DFT results

crystal & case & theory & remark & result \\
\hline
amorphous In-Ga oxide (In:Ga = 3:1) & In atom (bonded to 6 O at 2.13 to 2.27 Å), defect-free, quenched sample 8 & HSE06 on r²SCAN geometries & such values missed their lab check, which had only other elements; a learned potential made the glass & indium-115 quadrupolar coupling C_Q -155 MHz \\
a-InGaO (In:Ga = 2:1) & In atom (bonded to 5 O; 3.83 Å from the defect) at interstitial H (charge -1; as a hydroxyl; nearest metals In at 2.1 Å, In at 2.4 Å, In at 2.4 Å, In at 2.7 Å and In at 2.8 Å) & HSE06 on r²SCAN geometries & such values missed their lab check, which had only other elements; a learned potential made the glass; the structure isn't a minimum in HSE06; it may ionize in a larger cell; metals trap two of the electrons, and in HSE06 such forms are almost never as stable as charge +1; the sign means little, as η is near 1 & indium-115 quadrupolar coupling C_Q 176 MHz \\
amorphous In-Zn oxide (In:Zn = 2:1) & In atom (bonded to 6 O at 2.12 to 2.25 Å), defect-free, quenched sample 8 & r²SCAN & such values missed their lab check, which had only other elements; a learned potential made the glass & indium-115 quadrupolar coupling C_Q 120 MHz; quadrupolar asymmetry 0.79 \\
amorphous mixed oxide of indium, gallium and zinc in the atomic proportions 5:1:3 & In atom (bonded to 5 O; 3.68 Å from the defect) at an O vacancy (charge 0; the missing O was bonded to 1 In, 1 Ga and 1 Zn; nearest metals Ga at 1.4 Å, Zn at 1.6 Å, In at 2.1 Å, Zn at 3.3 Å and Zn at 3.4 Å) & LAK on r²SCAN geometries & such values missed their lab check, which had only other elements; a learned potential made the glass; the sign means little, as η is near 1 & indium-115 quadrupolar coupling C_Q -327 MHz \\
amorphous mixed oxide of indium, gallium and zinc in the atomic proportions 5:1:6 & In atom (bonded to 5 O at 2.06 to 2.21 Å), pristine, quenched model 5 & r²SCAN & such values missed their lab check, which had only other elements; a learned potential made the glass & indium-115 quadrupolar coupling C_Q -137 MHz; quadrupolar asymmetry 0.52 \\
amorphous In-Zn oxide (In:Zn = 1:5) & In atom (bonded to 6 O at 2.13 to 2.33 Å), defect-free, quenched sample 6 & HSE06 on r²SCAN geometries & such values missed their lab check, which had only other elements; a learned potential made the glass & indium-115 quadrupolar coupling C_Q -173 MHz \\
amorphous mixed oxide of indium, gallium and zinc in the atomic proportions 10:1:1 & In atom (bonded to 6 O; 3.38 Å from the defect) at an O vacancy holding one H (charge -1; as H on metal; the missing O was bonded to 4 In; nearest metals In at 2.0 Å, In at 2.4 Å, Zn at 2.6 Å, In at 2.8 Å and In at 2.8 Å) & r²SCAN & such values missed their lab check, which had only other elements; a learned potential made the glass; it may ionize in a larger cell; metals trap two of the electrons, and in HSE06 such forms are almost never as stable as charge +1; includes a lasting rearrangement of the glass & indium-115 quadrupolar coupling C_Q -253 MHz; quadrupolar asymmetry 0.67 \\
amorphous mixed oxide of indium, gallium and zinc in the atomic proportions 3:1:2 & In atom (bonded to 5 O; 2.51 Å from the defect) at interstitial H (charge +1; as a hydroxyl; nearest metals Zn at 2.4 Å, In at 2.5 Å, Zn at 2.7 Å, In at 2.8 Å and Ga at 2.8 Å) & LAK on r²SCAN geometries & such values missed their lab check, which had only other elements; a learned potential made the glass & indium-115 quadrupolar coupling C_Q -184 MHz \\
amorphous In-Zn oxide (In:Zn = 5:1) & In atom (bonded to 5 O at 2.09 to 2.21 Å), defect-free, quenched sample 6 & r²SCAN & such values missed their lab check, which had only other elements; a learned potential made the glass; the sign means little, as η is near 1 & indium-115 quadrupolar coupling C_Q 156 MHz; quadrupolar asymmetry 0.99 \\
amorphous In$_{2}$O$_{3}$ & In atom (neighbours O at 2.11, 2.21, 2.22, 2.23, 2.45 and 2.51 Å; H at 1.92 Å; nearest metal In at 3.33 Å; 1.92 Å from the defect) at an O vacancy with one H 3.8 Å away (charge -1; as H on metal; the missing O was bonded to 3 In; the metals nearest to the vacant site are In at 1.8 Å, In at 1.9 Å, In at 2.2 Å, In at 3.5 Å and In at 3.5 Å) & r²SCAN & such values missed their lab check, which had only other elements; a learned potential made the glass; it may ionize in a larger cell; metals trap two of the electrons, and in HSE06 such forms are almost never as stable as charge +1 & indium-115 quadrupolar coupling C_Q 211 MHz; quadrupolar asymmetry 0.47 \\
amorphous mixed oxide of indium, gallium and zinc in the atomic proportions 2:3:1 & In atom (bonded to 6 O at 2.16 to 2.29 Å), pristine, quenched model 4 & r²SCAN & such values missed their lab check, which had only other elements; a learned potential made the glass & indium-115 quadrupolar coupling C_Q -116 MHz; quadrupolar asymmetry 0.84 \\
a-InGaZnO$_{4}$ at a low density of 5.53 g/cm³ & In atom (bonded to 6 O; 3.89 Å from the defect) at an O vacancy with one H 2.7 Å away (charge -1; as H on metal; the missing O was bonded to 2 In and 1 Zn; the metals nearest to the vacant site are Zn at 1.7 Å, In at 1.7 Å, In at 2.3 Å, Zn at 3.2 Å and In at 3.3 Å) & r²SCAN & such values missed their lab check, which had only other elements; a learned potential made the glass; metals trap two of the electrons, and in HSE06 such forms are almost never as stable as charge +1; the sign means little, as η is near 1 & indium-115 quadrupolar coupling C_Q 322 MHz; quadrupolar asymmetry 0.97 \\
amorphous mixed oxide of indium, gallium and zinc in the atomic proportions 2:1:3 & In atom (neighbours O at 2.10, 2.14, 2.15 and 2.20 Å; H at 1.84 Å; nearest metal Zn at 3.00 Å; 1.84 Å from the defect) at interstitial H (charge -1; as H on metal; nearest metals In at 1.8 Å, Ga at 1.9 Å, Zn at 2.5 Å, Zn at 3.2 Å and In at 3.3 Å) & HSE06 on r²SCAN geometries & such values missed their lab check, which had only other elements; a learned potential made the glass; usually not the lowest form at this charge; includes a lasting rearrangement of the glass & indium-115 quadrupolar coupling C_Q 330 MHz; quadrupolar asymmetry 0.25 \\
amorphous mixed oxide of indium, gallium and zinc in the atomic proportions 3:1:1 & In atom (bonded to 6 O; 3.57 Å from the defect) at interstitial H (charge -1; as H on metal; nearest metals Zn at 1.6 Å, Ga at 1.8 Å, In at 3.1 Å, In at 3.3 Å and In at 3.3 Å) & HSE06 on r²SCAN geometries & such values missed their lab check, which had only other elements; a learned potential made the glass; usually not the lowest form at this charge & indium-115 quadrupolar coupling C_Q -140 MHz \\
amorphous mixed oxide of indium, gallium and zinc in the atomic proportions 3:2:1 & In atom (bonded to 5 O; 2.70 Å from the defect) at interstitial H (charge -1; as H on metal; nearest metals Zn at 1.8 Å, In at 1.8 Å, In at 2.7 Å, Zn at 3.3 Å and Zn at 3.3 Å) & r²SCAN & such values missed their lab check, which had only other elements; a learned potential made the glass; usually not the lowest form at this charge & indium-115 quadrupolar coupling C_Q 204 MHz; quadrupolar asymmetry 0.59 \\
amorphous In-Ga-Zn oxide (In:Ga:Zn = 4:1:1) & In atom (bonded to 5 O; 3.15 Å from the defect) at an O vacancy (charge +2; the missing O was bonded to 4 In; nearest metals In at 2.0 Å, In at 2.3 Å, In at 2.5 Å, In at 2.6 Å and In at 3.1 Å) & r²SCAN & such values missed their lab check, which had only other elements; a learned potential made the glass; includes a lasting rearrangement of the glass & indium-115 quadrupolar coupling C_Q 347 MHz; quadrupolar asymmetry 0.45 \\